Simulation summary

Formula  Symmetry  Theory  Sommerfeld coefficient γ in r2SCAN [mJ/(mol K²)]
intermetallic Sc2MoTc3  #194  r2SCAN with the coupling to phonons  17.10
intermetallic SrCu2Ga  #166  r2SCAN with the coupling to phonons  6.54
Sc2TcRu  Fm-3m  r2SCAN with the coupling to phonons  18.97
intermetallic HfTiPt6  #194  r2SCAN with the coupling to phonons  2.09